First-principles data

In5AlP4As2 (P-4m2), gallium substituting for indium (next to 4 As), 1 out of 20 by DFT (PBEsol) => substitution energy E_sub -0.25 eV
Ti2Sn intermetallic (P63/mmc), tungsten substituting for tin, 1 out of 12 by DFT (PBEsol) (remark: doubtful) => substitution energy E_sub 1.33 eV
α-cadmium diphosphide, tungsten substituting for cadmium, 1 out of 8 by r2SCAN+rVV10 => substitution energy E_sub 2.82 eV
L12 Ni3Sn (Pm-3m), germanium substituting for nickel, 1 out of 24 by HSE06 hybrid DFT (remark: doubtful: it includes the strain energy of another functional's geometry) => substitution energy E_sub 0.28 eV
cesium tin antimonide (CsSnSb) (P63mc), tellurium substituting for antimony, 1 out of 8 by HSE06 hybrid DFT (remark: doubtful: it includes the strain energy of another functional's geometry) => substitution energy E_sub -0.01 eV
Ag2Bi2O2SSe (P4mm), lead substituting for bismuth (site 2 of 2), 1 out of 8 by optPBE-vdW (remark: doubtful: it includes the strain energy of another functional's geometry) => substitution energy E_sub 0.27 eV
Ca3Ir2Ga intermetallic (R-3c), germanium substituting for gallium, 1 out of 4 by rev-vdW-DF2 (remark: doubtful: it includes the strain energy of another functional's geometry) => substitution energy E_sub -0.24 eV
Ba2Mg6In intermetallic (C2/m), lanthanum substituting for barium, 1 out of 8 by SOGGA (remark: doubtful: it includes the strain energy of another functional's geometry) => substitution energy E_sub 0.16 eV
Co2AsO4Cl (P21/m), Mo substituting for As, 1 in 4 by vdW-DF-cx (remark: doubtful: it includes the strain energy of another functional's geometry) => substitution energy E_sub -3.63 eV
MgCd2STe2 (P3m1), vanadium substituting for cadmium (next to 3 S and 1 Te), 1 out of 8 by DFT (PBEsol) => substitution energy E_sub 1.25 eV
Y3Pd2Ga intermetallic (P4/mmm), titanium substituting for yttrium (8-fold site), 1 out of 12 by r2SCAN meta-GGA => substitution energy E_sub 1.35 eV
WGeSi (Fmm2), arsenic substituting for silicon (site 2 of 3), 1 out of 12 by DFT (PBEsol) (remark: doubtful: it relaxed to a cell whose proportions differ from the given one's by over 8%) => substitution energy E_sub 0.94 eV
ordered Ga0.5Al0.5As0.5Sb0.5 (Cm), germanium substituting for gallium (site 1 of 3), 1 out of 9 by DFT (PBEsol) (remark: doubtful) => substitution energy E_sub 0.96 eV
SbTe (P-3m1), Bi substituting for Sb (site 1 of 3), 1 in 24 by HSE06+D3(BJ) (remark: doubtful: it includes the strain energy of another functional's geometry) => substitution energy E_sub -0.30 eV
Mo4SSeTe6 (P1), Nb substituting for Mo (site 2 of 4), 1 in 16 by HSE06 hybrid DFT (remark: doubtful: it includes the strain energy of another functional's geometry) => substitution energy E_sub -1.13 eV
Ta2Fe3Ga intermetallic (P63/mmc), mercury substituting for gallium, 1 out of 6 by r2SCAN meta-GGA => substitution energy E_sub 2.61 eV
ZrGa2-type TiAl2, zirconium substituting for titanium, 1 out of 12 by r2SCAN meta-GGA => substitution energy E_sub -0.08 eV
chalcopyrite CuBS2, sodium substituting for copper, 1 out of 10 by r2SCAN meta-GGA => substitution energy E_sub -0.52 eV
LaAgSeTe (P21/c), iodine substituting for tellurium, 1 out of 8 by mBEEF (remark: doubtful: it includes the strain energy of another functional's geometry) => substitution energy E_sub 0.82 eV
kesterite Cu2ZnGeTe4, bromine substituting for tellurium, 1 out of 16 by HSE06 hybrid DFT (remark: doubtful: it includes the strain energy of another functional's geometry) => substitution energy E_sub 0.52 eV
Pb4Sn2S3Se3 (P1), In substituting for Sn (next to 2 S and 4 Se), 1 in 4 by HSE06 hybrid DFT (remark: doubtful: it includes the strain energy of another functional's geometry) => substitution energy E_sub 0.15 eV
Pd6ZnBi intermetallic (P4/mmm), magnesium substituting for bismuth, 1 out of 4 by r2SCAN+SOC (remark: doubtful: it includes the strain energy of another functional's geometry) => substitution energy E_sub -0.86 eV
BaZnPb (P63/mmc), Mg substituting for Zn, 1 in 8 by WC (remark: doubtful: it includes the strain energy of another functional's geometry) => substitution energy E_sub -0.02 eV
Mo12PtGe3 (Pmmm), Sn substituting for Ge (site 2 of 2), 1 in 6 by r2SCAN meta-GGA => substitution energy E_sub 0.98 eV
Ba2Pd3AuIn4 intermetallic (C222), strontium substituting for barium, 1 out of 6 by DFT (PBEsol) => substitution energy E_sub 0.02 eV
nickel indium oxide (Ni2InO4) (I41/amd), magnesium substituting for nickel, 1 out of 8 by DFT (PBEsol) => substitution energy E_sub -4.29 eV
K2NaRhH6 (P-3m1), Ba substituting for K, 1 in 12 by mBEEF (remark: doubtful: it includes the strain energy of another functional's geometry) => substitution energy E_sub 0.16 eV
TiIr3 intermetallic (P63/mmc), niobium substituting for titanium, 1 out of 6 by AM05 (remark: doubtful: it includes the strain energy of another functional's geometry) => substitution energy E_sub 0.25 eV
TaSnS3Se (P3m1), chlorine substituting for sulfur (site 2 of 3), 1 out of 12 by r2SCAN-L (remark: doubtful: it includes the strain energy of another functional's geometry) => substitution energy E_sub 0.11 eV
calcium ruthenium cobalt boride (Ca2Ru3CoB4) (P-4m2), carbon substituting for boron (next to 4 Ru), 1 out of 16 by optB88-vdW (remark: doubtful: it includes the strain energy of another functional's geometry) => substitution energy E_sub 0.74 eV
hafnium tantalum aluminum carbide (HfTa2AlC2) (P63/mmc), germanium substituting for carbon, 1 out of 16 by r2SCAN+SOC (remark: doubtful: it includes the strain energy of another functional's geometry) => substitution energy E_sub 4.53 eV
alpha-cristobalite silica, vanadium substituting for silicon, 1 out of 8 by r2SCAN meta-GGA => substitution energy E_sub 2.09 eV